La3Cu (space group P4/mmm, #123), (110) surface, 7.7-Å-thick slab by hybrid DFT (HSE06) (remark: doubtful) → density of states within about 0.2 eV of the Fermi energy 1.037 states/eV per atom
SrBiBS4 (space group P-1, #2), neutral vacancy on the Sr sublattice (VSr), 28-atom cell, chemical potentials of the pure elements by DFT (PBEsol) → formation energy 5.9 eV
BaAuIn2Ge (space group I4mm) by DFT (PBEsol) → density of states within about 0.4 eV of the Fermi energy 0.364 states/eV per atom
SnGeSi10 (space group Pmm2, #25), P-on-Si substitution (PSi) (site 8 of 10), 1/20 substitution by OFR2 (remark: doubtful: it includes the strain energy of another functional's geometry) → ΔE_sub 0.2 eV
Nb3S4 (space group P63/m), C substituting for S (4-fold site), 12.5% C by WC → density of states within about 0.4 eV of the Fermi energy 0.429 states/eV per atom
Pb5CdS6 (space group P-3m1, #164), (10-10) surface, 3.6-Å-thick slab by HISS+SOC → electron affinity χ 3.6 eV
SrScCuSeTe2 (space group Cmcm, #63), (110) surface, 11.9-Å-thick slab by hybrid DFT (HSE06) → mean NN distance 2.636 Å, slab thickness between the outermost nuclei 11.34 Å, shortest nearest-neighbor distance 2.369 Å
Au4In4Sn3Bi (space group Pm, #6) by DFT (r2SCAN) → formation energy from the elements -0.1 eV/atom
SrLa2HfO6 (space group R3), neutral Sr vacancy, 40-atom cell by DFT (PBEsol) → net magnetic moment of the simulation cell (spin only) 2 μB, largest on-site spin moment 0.193 μB
ordered CdS0.75Se0.25 (space group R3m, #160), neutral vacancy on the Se sublattice (VSe) (site 1 of 2), simulation box of 48 atoms by HSE12s → calculated largest spacing between adjacent energy levels near the Fermi level 1.758 eV, calculated HOMO-LUMO energy gap ΔEHL 1.758 eV
MgCd2ZnO4 (space group P2/m) by hybrid DFT (HSE06) → cell length a 5.459 Å, b lattice parameter 3.151 Å, unit-cell parameter c 5.543 Å
Cs4SSe (space group R-3m) by DFT (r2SCAN) → VRH shear modulus G 5.39 GPa, E_Hill 14.37 GPa, elastic modulus C11 20.95 GPa, elastic modulus C12 10.51 GPa, elastic modulus C13 11.48 GPa, elastic modulus C33 20.59 GPa
PdAg8 (space group I4/mmm, #139), neutral vacancy on the Ag sublattice (VAg) (next to 10 Ag and 2 Pd), supercell of 27 atoms, under palladium-rich conditions by DFT (r2SCAN) → formation energy 1.0 eV
RbY2TlS4 (space group P-6m2, #187), (11-20) surface, 10.0-Å-thick slab by r2SCAN+SOC (remark: doubtful: it includes the strain energy of another functional's geometry) → E_surf 0.7 J m⁻²
Co2PtCu5 (space group Cmmm, #65), neutral vacancy on the Cu sublattice (VCu) (next to 4 Co, 6 Cu and 2 Pt), simulation box of 32 atoms by hybrid DFT (HSE06) (remark: doubtful: the cells may be in different spin or electronic states, so their differences needn't come from the stated change) → density of states within about 0.4 eV of the Fermi energy 0.245 states/eV per atom, electron spin polarization in an energy window around EF -10.90 %, net magnetic moment of the simulation cell (spin only) 16.66 μB, largest on-site spin moment 2.424 μB
ZrAu3 (space group Pmmn, #59), neutral interstitial Au (Au_{i}), simulation box of 32 atoms by DFT (r2SCAN) → density of states within about 0.4 eV of the Fermi energy 0.387 states/eV per atom